DFT results

InSnTe3 (P-31m)
functional: r2SCAN+rVV10 shifted to the HSE06 gap
ordinary index no at 589 nm (E ⊥ c): 4.96
refractive index at 589 nm for light polarized along c: 3.12

TlBaNbSe4 (P21/m)
functional: r2SCAN+rVV10
n(Tl 6s) per atom summed over filled states: 1.9
barycentre of the filled part of the Tl 6s band referenced to the valence band edge Ev: -3.99 eV
n(Tl 6p) per atom summed over filled states: 0.9
n(Ba 5p) per atom summed over filled states: 6.0
barycentre of the filled part of the Ba 5p band referenced to the valence band edge Ev: -12.34 eV
n(Nb 4d) per atom summed over filled states: 4.0

Tl4PoBr2 (I-42d)
functional: r2SCAN+rVV10
average net Bader charge per Tl atom: 0.51 e
average net Bader charge per Po atom: -0.68 e
average net Bader charge per Br atom: -0.68 e

ScTi2Ni4Ge4 (Immm)
functional: r2SCAN meta-GGA
ε′(633 nm): 8.0
imaginary part of the relative permittivity at 633 nm: 24

GdAl2Si2 (P-3m1)
functional: r2SCAN meta-GGA
remark: metallic, and in good metals electrons carry most of the heat
K/μ: 1.83
longitudinal sound velocity vL: 5.66 km/s
shear wave velocity: 3.18 km/s
Debye velocity: 3.54 km/s
Debye temperature θD: 387 K
minimum lattice thermal conductivity κ_min: 0.90 W/mK

K2Ti4O9 (C2/m)
functional: r2SCAN meta-GGA
B0: 78 GPa

TlCoSbCl6 (P312)
functional: r2SCAN+U+rVV10
average QTAIM atomic volume of Tl: 32.9 Å^3
average QTAIM atomic volume of Co: 10.7 Å^3
average QTAIM atomic volume of Sb: 18.7 Å^3
average QTAIM atomic volume of Cl: 31.8 Å^3

C32H16Cl2GeN8 (P-1)
functional: r2SCAN+rVV10
average net Bader charge per Ge atom: 2.26 e
average net Bader charge per C atom: 0.27 e
average net Bader charge per N atom: -1.35 e
average net Bader charge per H atom: 0.07 e
average net Bader charge per Cl atom: -0.64 e

YPtAl (Pnma)
functional: r2SCAN meta-GGA
maximum ρλ over the transport axes: 25.5 ×10⁻¹⁶ Ω m²

Mn2ZnAl (P4/mmm)
functional: r2SCAN meta-GGA
formation energy from the elements: -0.20 eV/atom

K2CuSb (Cmcm)
functional: r2SCAN+rVV10
electron density-of-states effective mass: 0.51 mₑ
effective density of states for electrons at room temperature: 9.2e+18 cm⁻³
energy separation between the two lowest conduction bands: 0.36 eV
hole effective mass mh*: 1.9 mₑ
hole density-of-states effective mass: 1.7 mₑ
effective valence band density of states (300 K): 5.7e+19 cm⁻³

LuMn4Al8 (I4/mmm)
functional: r2SCAN meta-GGA
shear modulus G: 85.2 GPa
Young's modulus of elasticity: 198 GPa
Poisson's coefficient ν: 0.16
density ρ: 5.13 g/cm^3
bulk modulus of elasticity: 97.7 GPa
elastic anisotropy index Aᵁ: 0.10

Cs3Pa3US8 (R-3m)
functional: r2SCAN+rVV10
size of the spin moment per protactinium atom with spin-orbit interaction included: 1.01 Bohr magnetons
size of the spin moment per uranium atom with spin-orbit interaction included: 2.33 Bohr magnetons

RbBa2BiO5 (Immm)
functional: r2SCAN meta-GGA
a-axis electron effective mass: 0.61 mₑ
electron effective mass me* along the c direction: 0.71 mₑ
electron effective mass me* along the b direction: 2.3 mₑ

NaAgPtBr6 (P-31c)
functional: r2SCAN+rVV10
formation energy from the elements: -0.67 eV/atom

rocksalt-derived Mg2NbN3 (C2/m)
functional: r2SCAN meta-GGA
n(Nb 4d) per atom summed over filled states: 2.9
barycentre of the filled part of the Nb 4d band referenced to the valence band edge Ev: -3.92 eV
n(N 2p) per atom summed over filled states: 4.5
barycentre of the filled part of the N 2p band referenced to the valence band edge Ev: -2.64 eV

La2Pd3Si2 (C2/m)
functional: r2SCAN meta-GGA
La-5d N(EF) per eV per La atom: 0.79
La-4f N(EF) per eV per La atom: 0.070
Pd-4d N(EF) per eV per Pd atom: 0.18
Si-3p N(EF) per eV per Si atom: 0.38

VIrAl2 (P4/mmm)
functional: r2SCAN meta-GGA
electronic density of states N(EF) with SO coupling: 0.63 per eV per atom
E_coh with spin-orbit coupling: 5.17 eV/atom

Am2Nb2O7 (Cmc21)
functional: r2SCAN meta-GGA
average QTAIM atomic volume of Am: 19.4 Å^3
average QTAIM atomic volume of Nb: 9.3 Å^3
average QTAIM atomic volume of O: 13.3 Å^3

MgCd2PuO6 (R3)
functional: r2SCAN+U
cell volume per atom: 12.7 Å^3/atom

Y3ScO6 (R-3)
functional: GW (G0W0@r2SCAN)
theoretical lowest direct bandgap: 6.80 eV
quasiparticle weight at the valence band maximum: 0.77
QP weight at the CBM: 0.84
theoretical Eg^SOC: 6.79 eV
theoretical direct gap Eg,dir with spin-orbit coupling included: 6.79 eV

LiTlTeS3 (Cmcm)
functional: r2SCAN meta-GGA
average net Bader charge per Li atom: 0.88 e
average net Bader charge per Tl atom: 0.63 e
average net Bader charge per Te atom: 1.20 e
average net Bader charge per S atom: -0.90 e

Cs2AgVS4 (Fddd)
functional: r2SCAN+rVV10
n(Cs 5p) per atom summed over filled states: 6.0
barycentre of the filled part of the Cs 5p band referenced to the valence band edge Ev: -7.83 eV
n(Ag 4d) per atom summed over filled states: 9.7
barycentre of the filled part of the Ag 4d band referenced to the valence band edge Ev: -3.63 eV
n(V 3d) per atom summed over filled states: 3.8
barycentre of the filled part of the V 3d band referenced to the valence band edge Ev: -2.53 eV

NaBaP3O9 (P212121)
functional: r2SCAN meta-GGA
shear modulus G: 24.2 GPa
Young's modulus of elasticity: 60.2 GPa
Poisson's coefficient ν: 0.24
density ρ: 3.35 g/cm^3
bulk modulus of elasticity: 38.0 GPa
elastic anisotropy index Aᵁ: 0.40